First-principles data

Compound & Symmetry & Theory & Magnetic moment per atom [μB per atom] \\
\hline
orthorhombic YAl & #63 & DFT (r2SCAN) & 0.14 \\